* SrAu2In [R-3m, #166]: DFT-PBEsol elastic constant C13 33.22 GPa, elastic constant C33 46.50 GPa, elastic constant C44 21.49 GPa, Drude plasma energy (mean over directions) 6.407 eV, Drude plasma energy (in the basal plane) 7.202 eV, Drude plasma energy (along c) 4.402 eV
* VGaO2 [R-3m, #166]: DFT-PBEsol elastic constant C13 19.93 GPa, elastic constant C33 271.2 GPa, elastic constant C44 54.06 GPa, Poisson's ratio (Hill average) 0.271, longitudinal speed of sound in a polycrystal 5.408 km/s, transverse speed of sound in a polycrystal 3.031 km/s